Computed values

Re_Ga in alpha-GaN (charge +1, spin 1/2, about Cs symmetry, nucleus: Ga with 4 N at 1.92 to 2.00 Å, 3.1 Å from the atom with the most spin, mean of 4 alike) was studied in r²SCAN on HSE06 geometries, where its e²qQ/h for ⁶⁹Ga equals 19.3 MHz and its atomic spin population (Voronoi partitioning) equals 0.012 electrons.